## CdBiS2Br (C2/m)
r2SCAN results
density: 6.08 g/cm³
energy relative to the most stable decomposition products: -7 meV per atom
E_coh: 2.83 eV atom⁻¹

## TlNO2 (P21)
PBEsol results
density: 6.12 g/cm³
observed: TlNO2 (CsCl type, Pm-3m): density 5.7 g/cm³ (single crystal, displacement in xylene)

## Fe8Ca3Ge2As6 (Amm2)
r2SCAN results
density: 5.50 g/cm³
energy relative to the most stable decomposition products: 107 meV per atom
E_coh: 3.98 eV atom⁻¹
electronic density of states at the Fermi level N(E_F): 0.16 per eV per atom

## Ta3MgH5 (Cm)
r2SCAN results
density: 11.04 g/cm³
E_coh: 4.32 eV atom⁻¹
electronic density of states at the Fermi level N(E_F): 0.129 per eV per atom

## Re2NaON3 (Pm)
r2SCAN results
density: 8.94 g/cm³
energy relative to the most stable decomposition products: -38 meV per atom
E_coh: 5.41 eV atom⁻¹

## Zr2AgNaF11 (P-1)
r2SCAN results
density: 3.87 g/cm³
energy relative to the most stable decomposition products: 26 meV per atom
E_coh: 5.03 eV atom⁻¹

## Nb7Li7O8S6 (P3)
r2SCAN results
density: 4.73 g/cm³
energy relative to the most stable decomposition products: 60 meV per atom

## NaPd2AlO6 (Cmcm)
r²SCAN+rVV10 results
density: 4.76 g/cm³
energy relative to the most stable decomposition products: -3 meV per atom
E_coh: 4.55 eV atom⁻¹

## zircon-type uranium(IV) silicate
r2SCAN results
density: 7.17 g/cm³
E_coh: 6.93 eV atom⁻¹
observed: density 7.155 g/cm³ (coffinite (zircon type), 298 K, X-ray diffraction)

## CoBaF4 (Cmc2_1)
r2SCAN results
density: 5.14 g/cm³
energy relative to the most stable decomposition products: 15 meV per atom
E_coh: 4.93 eV atom⁻¹
observed: density 4.98 g/cm³ (single crystal)

## Th3Bi2O8I2 (I4/mmm)
r²SCAN+rVV10 results
density: 8.93 g/cm³
energy relative to the most stable decomposition products: 15 meV per atom
E_coh: 6.30 eV atom⁻¹

## Lu3InO (Pm-3m)
PBE results
density: 10.66 g/cm³
E_coh: 4.88 eV atom⁻¹
electronic density of states at the Fermi level N(E_F): 0.69 per eV per atom